First-principles data

Formula & Space group & System & Method & (0001) out-of-plane strain [%] \\
\hline
silicon carbide (SiC) & P3m1 & +0.75% (0001) biaxial strain & GGA-PBEsol & -0.163 \\
MgZnO₂ & P6̄m2 & +1% (0001) biaxial strain & GGA-PBEsol & -0.878 \\
NaTlO₂ & R3̄m & -1% (0001) biaxial strain & GGA-PBEsol & 0.762 \\